{"formula": "Mn2CrGeS6", "sg": "R3", "case": "neutral Ge interstitial, 30-atom cell, from the pure elements", "xc": "DFT (PBEsol)", "defect formation enthalpy ΔHf [eV]": 1.75}
{"formula": "MgSc2In", "sg": "Pmmm", "case": "(110) surface, 10.3 Å film", "xc": "SG4", "remark": "doubtful: it includes the strain energy of another functional's geometry", "surface energy per unit area [J/m^2]": 1.23}
{"formula": "Mg3Se2S", "sg": "Cm", "xc": "SCAN+rVV10", "V/N [Å³ per atom]": 24.7}
{"formula": "Ag3SbF12", "sg": "P-1", "case": "v_{F} (q = 0) (site 2 of 6), 32-atom cell, from the pure elements", "xc": "SevenNet-0+D3(BJ) (machine-learned potential)", "defect formation enthalpy ΔHf [eV]": 1.44}
{"formula": "WSi4C5", "sg": "R3m", "case": "Ga substituting for Si (site 4 of 4), 1 in 16", "xc": "optPBE-vdW", "remark": "doubtful: it includes the strain energy of another functional's geometry", "substitution energy [eV]": 1.69}
{"formula": "Ca2CuFeO3S", "case": "slab cut parallel to the (100) plane, about 8 Å thick, with Co for the outermost Fe", "xc": "HSE12s", "magnetic moment [μ_B/atom]": 0.56}
{"formula": "AgBiSF2", "sg": "Cmcm", "case": "P substituting for S, 1 in 6", "xc": "r²SCAN+D3(BJ)", "M_tot per cell [μ_B]": 1, "maximum local spin moment [μ_B]": 0.390}
{"formula": "Sn3Ge2", "sg": "Imma", "xc": "DFT (PBEsol)", "bulk elastic modulus [GPa]": 49}